Relaxed structures from a DFT study of N on C's site at the Si core of the 30° Shockley partial in SiC (F-43m)

They can include metastable forms and reference structures, such as a clean host or a free molecule. Learned potentials proposed many of the starting structures, and made any amorphous part.

The defect in the dipole's cell (C287NSi288, charge +2, net moment 1 μB), relaxed in r2SCAN:
576
Lattice="16.4965 -15.1155 0.7512 15.6266 15.1155 -0.6638 0 0 12.3218" pbc="T T T"
C 9.607 7.231 -0.273
Si 20.336 5.352 -0.164
C 20.322 7.225 -0.172
Si 11.404 7.852 -0.191
Si 22.091 7.862 -0.229
C 11.421 9.752 -0.173
C 16.854 2.197 -0.05
Si 13.271 2.825 -0.09
Si 18.609 2.835 -0.074
C 13.223 4.711 -0.142
C 18.572 4.714 -0.121
Si 15.002 5.338 -0.121
C 14.986 7.224 -0.133
Si 16.766 7.851 -0.129
C 16.771 9.736 -0.106
Si 13.221 10.369 -0.112
Si 18.549 10.362 -0.125
C 18.568 12.246 -0.074
Si 11.668 0.3 0.042
Si 16.934 0.313 0.037
C 13.263 12.264 -0.046
Si 15.068 12.897 -0.025
C 9.975 -0.363 0.116
Si 9.989 -2.252 0.229
Si 20.627 -2.197 0.182
C 22.518 -5.331 0.321
C 24.311 -2.738 0.344
Si 8.253 -4.814 0.365
Si 24.309 -4.693 0.393
C 8.274 -2.995 0.359
C 6.464 -5.393 0.452
Si 4.706 -2.235 0.546
Si 26.152 -2.181 0.647
C 4.734 -0.338 0.656
Si 3.048 0.318 0.741
C 31.673 -0.321 0.835
C 26.265 -0.285 0.935
Si 29.925 0.322 0.886
C 3.236 2.21 0.912
Si 5.059 2.819 0.974
Si 26.523 2.896 1.133
C 5.098 4.713 1.058
C 26.54 4.761 1.167
Si 6.904 5.315 1.19
Si 8.707 7.867 1.241
C 7.368 -0.502 1.258
C 8.785 2.145 1.317
C 24.736 2.33 1.255
C 10.524 4.702 1.329
Si 22.993 5.394 1.289
C 22.984 7.254 1.294
Si 10.565 2.808 1.385
Si 21.257 2.855 1.409
C 15.903 4.711 1.428
C 21.236 4.727 1.368
Si 12.313 5.333 1.381
Si 17.674 5.342 1.419
C 12.303 7.227 1.363
C 17.658 7.223 1.407
Si 14.092 7.851 1.403
Si 19.431 7.852 1.379
C 14.104 9.743 1.428
C 19.43 9.73 1.398
Si 15.893 10.369 1.444
N 23.084 -0.29 1.507
C 14.181 2.195 1.475
C 19.514 2.205 1.472
Si 15.948 2.827 1.477
C 15.931 12.26 1.504
Si 17.721 12.894 1.493
C 12.527 -0.325 1.621
C 17.849 -0.318 1.591
Si 9.001 0.268 1.571
Si 14.28 0.31 1.586
Si 19.591 0.326 1.565
Si 24.723 0.529 1.611
C 14.397 -12.901 1.687
Si 16.188 -12.27 1.668
C 16.23 -10.381 1.729
Si 18.02 -9.754 1.741
Si 16.22 -4.72 1.74
C 16.175 -2.834 1.691
Si 12.61 -2.209 1.707
Si 17.94 -2.204 1.689
Si 12.692 -9.735 1.777
C 12.689 -7.858 1.795
C 18.033 -7.861 1.765
Si 14.466 -7.23 1.765
Si 19.821 -7.239 1.802
C 14.447 -5.347 1.753
C 19.815 -5.339 1.784
Si 10.888 -4.733 1.815
Si 21.601 -4.717 1.833
C 10.856 -2.853 1.781
C 21.568 -2.8 1.77
Si 7.359 -2.303 1.84
Si 23.336 -2.192 1.803
C 23.415 -7.885 1.92
Si 9.137 -7.244 1.895
C 9.125 -5.38 1.908
C 25.218 -5.327 1.964
Si 5.576 -4.763 2.007
C 5.589 -2.893 2.036
Si 27.027 -4.73 2.108
Si 5.797 0.273 2.113
C 27.062 -2.83 2.179
Si 28.887 -2.219 2.254
C 2.186 -0.326 2.272
Si 0.442 0.316 2.32
C 29.022 -0.322 2.402
Si 27.303 0.332 2.497
C 5.988 2.153 2.504
C 27.374 2.227 2.64
Si 25.663 5.391 2.731
Si 7.816 2.742 2.781
Si 23.889 2.957 2.83
C 7.812 4.664 2.767
C 23.878 4.797 2.815
Si 9.606 5.317 2.841
C 9.607 7.23 2.808
C 22.171 2.211 2.936
C 13.219 4.708 2.939
Si 20.339 5.353 2.916
C 14.986 7.224 2.947
C 20.325 7.229 2.909
Si 11.403 7.852 2.89
Si 22.094 7.869 2.852
C 11.419 9.752 2.908
C 11.483 2.184 2.968
C 16.858 2.198 3.03
Si 13.264 2.819 2.993
Si 18.613 2.836 3.007
C 18.575 4.715 2.959
Si 15 5.337 2.96
Si 16.768 7.853 2.952
C 16.776 9.741 2.974
Si 13.218 10.369 2.97
Si 18.558 10.367 2.956
C 13.258 12.264 3.039
C 18.599 12.258 3.005
C 15.196 -0.32 3.133
C 20.504 -0.312 3.121
Si 11.585 0.302 3.135
Si 16.945 0.314 3.117
Si 22.215 0.345 3.08
Si 15.06 12.897 3.058
C 17.057 -12.904 3.197
Si 13.533 -12.26 3.247
Si 18.857 -12.275 3.21
C 13.513 -2.84 3.246
Si 15.272 -2.206 3.219
C 9.791 -0.343 3.216
C 13.566 -10.375 3.3
C 18.905 -10.383 3.282
Si 20.702 -9.766 3.338
Si 15.349 -9.747 3.279
C 15.355 -7.86 3.301
Si 11.804 -7.232 3.348
Si 17.137 -7.235 3.302
C 11.787 -5.357 3.34
C 17.122 -5.346 3.289
Si 13.553 -4.722 3.294
Si 18.901 -4.722 3.308
C 18.859 -2.831 3.253
Si 9.944 -2.219 3.314
Si 20.625 -2.2 3.278
C 10.032 -7.866 3.408
C 20.721 -7.864 3.356
Si 22.515 -7.245 3.433
C 22.522 -5.327 3.4
C 24.325 -2.731 3.407
C 6.456 -5.375 3.533
Si 8.218 -4.734 3.452
Si 24.315 -4.688 3.466
C 8.18 -2.819 3.451
Si 4.768 -2.243 3.622
Si 26.186 -2.185 3.722
C 4.945 -0.35 3.713
Si 3.146 0.303 3.804
C 31.652 -0.323 3.922
C 26.415 -0.312 4.032
Si 29.912 0.321 3.977
Si 24.772 0.523 3.97
C 3.259 2.198 3.985
Si 5.073 2.808 4.047
C 5.103 4.708 4.131
Si 26.542 2.909 4.217
C 26.551 4.771 4.248
C 24.782 2.336 4.341
Si 6.905 5.314 4.267
Si 8.706 7.868 4.32
C 8.751 2.127 4.417
C 10.517 4.693 4.411
C 21.239 4.724 4.445
Si 22.994 5.394 4.375
C 12.301 7.223 4.443
C 22.984 7.254 4.376
Si 10.551 2.795 4.472
Si 21.263 2.849 4.491
C 15.904 4.711 4.508
Si 12.309 5.328 4.462
Si 17.675 5.341 4.499
C 17.657 7.222 4.488
Si 14.091 7.849 4.484
Si 19.43 7.85 4.46
C 14.104 9.741 4.507
C 19.428 9.727 4.482
Si 15.893 10.368 4.523
C 23.195 -0.278 4.607
Si 14.284 0.31 4.648
C 14.184 2.195 4.553
C 19.517 2.203 4.552
Si 15.95 2.827 4.556
C 15.933 12.259 4.579
Si 17.723 12.895 4.565
Si 16.184 -12.268 4.748
C 12.534 -0.327 4.669
C 17.851 -0.319 4.675
Si 19.595 0.324 4.654
C 14.393 -12.901 4.767
C 16.229 -10.379 4.809
Si 18.017 -9.752 4.822
C 18.032 -7.861 4.846
Si 14.468 -7.228 4.847
C 14.448 -5.345 4.836
Si 16.22 -4.719 4.822
C 10.857 -2.857 4.836
C 16.176 -2.833 4.774
C 21.574 -2.812 4.85
Si 12.61 -2.212 4.774
Si 17.94 -2.205 4.772
Si 8.929 0.261 4.823
Si 12.698 -9.729 4.858
C 12.693 -7.853 4.878
Si 19.82 -7.239 4.883
C 19.815 -5.342 4.864
Si 10.889 -4.736 4.882
Si 21.601 -4.713 4.914
Si 23.356 -2.154 4.885
C 23.415 -7.886 4.998
Si 9.137 -7.246 4.957
C 9.126 -5.383 4.954
C 25.216 -5.324 5.043
Si 5.573 -4.768 5.1
C 5.577 -2.902 5.149
Si 7.337 -2.297 5.101
Si 27.026 -4.732 5.191
C 27.06 -2.833 5.27
Si 28.883 -2.212 5.343
C 2.199 -0.324 5.318
Si 0.451 0.316 5.378
Si 5.72 0.29 5.366
C 29.009 -0.316 5.507
Si 27.274 0.345 5.579
C 5.955 2.177 5.603
C 7.34 -0.49 5.681
C 27.381 2.232 5.725
C 7.806 4.672 5.848
Si 25.662 5.396 5.809
Si 7.797 2.757 5.872
Si 23.895 2.915 5.891
C 23.886 4.775 5.894
Si 9.603 5.32 5.922
C 9.606 7.231 5.887
Si 22.092 7.861 5.933
C 11.5 2.186 6.046
C 22.167 2.228 6.026
C 13.222 4.711 6.019
C 18.574 4.713 6.039
Si 15.002 5.338 6.04
Si 20.338 5.349 5.996
C 14.986 7.224 6.028
C 20.323 7.223 5.988
Si 11.404 7.851 5.97
Si 16.766 7.851 6.032
C 11.421 9.75 5.988
Si 13.22 10.368 6.05
Si 18.548 10.362 6.036
Si 22.256 0.358 6.123
C 16.856 2.196 6.11
Si 13.271 2.825 6.071
Si 18.613 2.833 6.087
C 16.77 9.737 6.055
C 18.568 12.246 6.088
C 13.265 12.262 6.118
Si 15.069 12.897 6.138
C 15.181 -0.319 6.214
C 20.52 -0.307 6.204
Si 11.668 0.301 6.203
Si 16.938 0.313 6.198
C 17.061 -12.904 6.271
Si 13.537 -12.259 6.33
Si 18.862 -12.277 6.285
C 13.503 -2.835 6.328
C 18.862 -2.83 6.333
Si 15.266 -2.204 6.3
Si 20.633 -2.196 6.349
C 9.975 -0.363 6.276
C 13.569 -10.374 6.382
C 18.906 -10.385 6.357
Si 20.704 -9.77 6.415
Si 15.351 -9.746 6.36
C 15.357 -7.86 6.382
C 20.721 -7.869 6.435
Si 11.801 -7.227 6.429
Si 17.138 -7.234 6.383
C 11.778 -5.35 6.422
C 17.124 -5.346 6.369
Si 13.548 -4.718 6.375
Si 18.902 -4.721 6.387
Si 9.989 -2.252 6.39
C 10.025 -7.852 6.489
Si 22.515 -7.248 6.512
C 22.519 -5.334 6.481
Si 8.253 -4.814 6.526
Si 24.312 -4.691 6.549
C 8.274 -2.995 6.52
C 24.32 -2.758 6.496
C 6.464 -5.393 6.613
Si 4.706 -2.235 6.707
Si 26.153 -2.19 6.798
C 4.734 -0.338 6.818
Si 3.048 0.318 6.902
C 31.68 -0.322 7
Si 29.933 0.321 7.048
C 26.31 -0.291 7.082
C 3.235 2.21 7.073
Si 5.058 2.818 7.135
C 5.097 4.713 7.219
Si 26.544 2.908 7.289
C 26.548 4.769 7.326
C 7.368 -0.502 7.419
C 24.766 2.336 7.426
Si 6.903 5.315 7.351
Si 22.994 5.392 7.449
Si 8.706 7.867 7.402
C 8.785 2.145 7.478
Si 10.564 2.809 7.546
C 10.524 4.703 7.49
C 21.237 4.729 7.529
Si 12.312 5.333 7.542
C 12.302 7.227 7.525
C 22.986 7.253 7.456
Si 19.431 7.851 7.539
Si 24.761 0.529 7.611
C 14.182 2.195 7.636
C 19.518 2.204 7.633
Si 15.949 2.826 7.637
Si 21.263 2.855 7.568
C 15.904 4.71 7.589
Si 17.675 5.341 7.579
C 17.658 7.223 7.568
Si 14.092 7.851 7.565
C 14.104 9.742 7.59
C 19.431 9.729 7.558
Si 15.893 10.368 7.606
C 23.137 -0.299 7.711
Si 9.001 0.268 7.732
Si 14.281 0.31 7.747
Si 19.599 0.323 7.725
C 15.931 12.259 7.666
Si 17.721 12.894 7.655
C 14.402 -12.901 7.848
Si 16.19 -12.27 7.829
Si 17.942 -2.205 7.849
C 12.528 -0.325 7.782
C 17.853 -0.318 7.753
C 16.231 -10.381 7.89
Si 18.02 -9.755 7.902
Si 12.697 -9.73 7.937
C 18.032 -7.863 7.926
Si 14.467 -7.228 7.925
C 14.448 -5.346 7.914
C 19.813 -5.345 7.944
Si 16.22 -4.719 7.901
C 10.856 -2.852 7.941
C 16.176 -2.833 7.852
C 21.565 -2.819 7.931
Si 12.61 -2.209 7.868
C 12.692 -7.854 7.956
Si 19.82 -7.242 7.962
Si 10.889 -4.732 7.976
Si 21.597 -4.719 7.993
Si 7.359 -2.303 8.001
Si 23.345 -2.179 7.964
C 23.414 -7.886 8.081
Si 9.137 -7.243 8.056
C 9.125 -5.379 8.069
C 25.217 -5.33 8.125
Si 5.576 -4.763 8.168
C 5.589 -2.893 8.197
Si 27.025 -4.733 8.268
C 27.06 -2.832 8.339
Si 5.797 0.273 8.274
Si 28.884 -2.219 8.416
C 2.187 -0.327 8.436
Si 0.443 0.316 8.484
C 29.018 -0.321 8.566
Si 27.304 0.343 8.644
C 5.988 2.153 8.665
C 27.382 2.231 8.801
Si 7.816 2.743 8.942
C 7.812 4.664 8.928
Si 25.666 5.392 8.889
Si 23.879 2.951 8.985
C 23.882 4.792 8.976
Si 9.605 5.318 9.003
C 9.606 7.231 8.97
Si 22.094 7.87 9.012
C 11.483 2.184 9.129
C 22.161 2.23 9.112
C 13.219 4.708 9.1
C 18.575 4.715 9.119
Si 15 5.336 9.121
Si 20.339 5.354 9.076
C 14.987 7.224 9.108
C 20.325 7.229 9.069
Si 11.402 7.852 9.051
Si 16.768 7.852 9.112
C 16.777 9.74 9.135
C 11.417 9.754 9.07
Si 13.217 10.369 9.131
Si 18.559 10.367 9.116
Si 22.217 0.355 9.226
C 16.858 2.197 9.19
Si 13.264 2.819 9.153
Si 18.613 2.835 9.165
C 13.255 12.265 9.201
C 18.6 12.258 9.166
Si 15.058 12.896 9.22
C 15.197 -0.32 9.293
C 20.501 -0.311 9.296
Si 11.585 0.302 9.295
Si 16.946 0.314 9.277
C 17.058 -12.904 9.359
Si 13.541 -12.257 9.408
Si 18.858 -12.276 9.372
C 18.905 -10.384 9.444
Si 15.351 -9.746 9.44
C 17.122 -5.346 9.45
C 13.513 -2.84 9.407
C 18.858 -2.832 9.414
Si 15.272 -2.205 9.38
Si 20.628 -2.201 9.43
C 9.792 -0.343 9.377
C 13.568 -10.373 9.461
Si 20.702 -9.766 9.5
C 15.355 -7.859 9.462
C 20.72 -7.866 9.517
Si 11.805 -7.231 9.509
Si 17.137 -7.235 9.463
C 11.787 -5.357 9.501
Si 13.553 -4.721 9.455
Si 18.9 -4.723 9.467
Si 9.944 -2.219 9.475
C 10.033 -7.866 9.569
Si 22.514 -7.247 9.593
C 22.52 -5.332 9.561
Si 8.218 -4.734 9.613
Si 24.313 -4.693 9.63
C 8.18 -2.818 9.612
C 24.325 -2.756 9.579
C 6.456 -5.375 9.694
Si 4.768 -2.243 9.783
Si 26.167 -2.202 9.875
C 4.946 -0.35 9.874
Si 3.147 0.303 9.965
C 31.647 -0.323 10.085
Si 29.905 0.322 10.138
C 3.26 2.198 10.147
C 26.371 -0.311 10.157
Si 5.073 2.808 10.208
Si 24.758 0.531 10.265
C 5.103 4.708 10.292
Si 26.547 2.912 10.373
C 26.549 4.77 10.408
Si 6.906 5.314 10.428
C 24.777 2.334 10.501
Si 22.991 5.395 10.534
C 22.984 7.254 10.535
Si 8.706 7.868 10.484
C 8.751 2.127 10.578
Si 10.551 2.795 10.633
C 10.517 4.693 10.572
C 21.235 4.729 10.611
Si 12.309 5.328 10.623
C 12.301 7.224 10.604
C 17.657 7.222 10.649
Si 14.091 7.849 10.644
Si 19.43 7.851 10.621
C 19.428 9.727 10.643
C 14.183 2.195 10.713
C 19.513 2.205 10.714
Si 15.949 2.827 10.716
Si 21.255 2.857 10.651
C 15.904 4.71 10.669
Si 17.674 5.341 10.659
C 14.104 9.741 10.668
Si 15.894 10.368 10.684
C 15.933 12.259 10.74
Si 17.723 12.895 10.726
C 12.534 -0.328 10.829
C 17.848 -0.319 10.84
C 23.201 -0.278 10.817
Si 14.283 0.31 10.808
Si 19.59 0.325 10.812
C 14.392 -12.901 10.931
Si 16.184 -12.269 10.911
C 16.175 -2.833 10.935
Si 12.61 -2.212 10.935
Si 17.939 -2.205 10.931
C 16.228 -10.38 10.971
Si 18.017 -9.752 10.983
Si 12.698 -9.729 11.019
C 12.692 -7.854 11.039
C 18.032 -7.861 11.007
Si 14.467 -7.228 11.008
Si 19.82 -7.239 11.043
C 14.447 -5.346 10.997
C 19.814 -5.342 11.025
Si 10.889 -4.736 11.043
Si 16.22 -4.72 10.983
C 10.857 -2.858 10.997
C 21.572 -2.812 11.01
Si 23.355 -2.167 11.043
Si 8.929 0.261 10.984
Si 9.137 -7.246 11.117
C 9.126 -5.384 11.114
Si 21.6 -4.715 11.072
C 23.415 -7.886 11.16
C 25.215 -5.324 11.209
Si 5.573 -4.768 11.261
C 5.577 -2.902 11.309
Si 7.337 -2.296 11.262
Si 27.023 -4.729 11.353
C 27.051 -2.825 11.431
Si 28.876 -2.213 11.502
C 2.198 -0.324 11.479
Si 0.449 0.316 11.538
Si 5.721 0.29 11.527
C 28.981 -0.315 11.663
C 7.34 -0.49 11.842
Si 27.241 0.352 11.754
C 5.956 2.177 11.764
C 27.37 2.232 11.887
Si 7.797 2.757 12.033
C 7.807 4.672 12.01
Si 25.658 5.394 11.971
Si 23.885 2.921 12.061
C 23.881 4.777 12.051
Si 9.604 5.319 12.084
C 11.5 2.186 12.207
C 22.159 2.223 12.192
Si 22.23 0.365 12.277
C 17.061 -12.904 12.433
Si 18.862 -12.276 12.446
C 15.178 -0.32 12.376
C 20.52 -0.308 12.372
Si 13.533 -12.26 12.492
C 13.565 -10.376 12.543
C 18.906 -10.384 12.518
Si 15.349 -9.747 12.521
C 15.356 -7.861 12.543
Si 17.137 -7.235 12.544
C 17.124 -5.345 12.531
Si 13.548 -4.719 12.536
Si 18.902 -4.721 12.547
C 13.503 -2.836 12.489
C 18.861 -2.829 12.494
Si 15.265 -2.205 12.46
Si 20.704 -9.77 12.576
C 10.023 -7.854 12.65
C 20.721 -7.868 12.596
Si 11.799 -7.228 12.59
C 11.777 -5.351 12.583
Si 22.515 -7.249 12.674
